| Formula | Space group | Functional | Remark | HSE06 min(CBO, VBO) vs. InP [eV] | HSE06 valence band offset (hole barrier) from InP at the most stable surface [eV] | HSE06 CBO vs. InP at the lowest-energy facet [eV] |
|---|---|---|---|---|---|---|
| Ag3AsS4(010) surface | Pmn2_1, #31 | band alignment (HSE06, as a correction to r2SCAN+rVV10) | - | -0.41 | 0.69 | -0.41 |
| Ba2CdSe3(001) surface | Pnma, #62 | band alignment (HSE06, as a correction to r2SCAN+rVV10) | from the mean of two faces 1.1 eV apart | -0.33 | -0.33 | 1.49 |